InP (F4̄3m) (tensile axis ∥ [210], all other σ_ij = 0) was studied in r2SCAN meta-GGA, where its distance between the In-P neighbours that the load stretches most (at 12.5% tensile strain) equals 2.656 Å, its distance between the In-P neighbours that the load stretches most (at 15% tensile strain) equals 2.684 Å, its distance between the In-P neighbours that the load stretches most (at 17.5% tensile strain) equals 2.713 Å, its distance between the In-P neighbours that the load stretches most (at 20% tensile strain) equals 2.743 Å, its distance between the In-P neighbours that the load stretches most (at 22.5% tensile strain) equals 2.773 Å and its distance between the In-P neighbours that the load stretches most (at 25% tensile strain) equals 2.798 Å.